Computed values

Compound & Space group & Case & Theory & Result \\
\hline
tetragonal In2CuAsSe2 & I-4m2, #119 & +3% biaxial (001) strain at constant perpendicular cell length & hybrid DFT (HSE06) & computed smallest valence-to-conduction band gap at the same k-point 0.273 eV; elastic strain energy 17.52 meV/atom; mean in-plane normal stress in the tension-positive convention 3.354 GPa \\
cubic MoW2Nb & F-43m, #216 & - & PET-OMAD-S (machine-learned potential) & polycrystalline longitudinal elastic wave velocity v_l 5.105 km/s; shear sound speed (polycrystalline) 2.555 km/s; θ_D from the mean sound velocity 338.7 K \\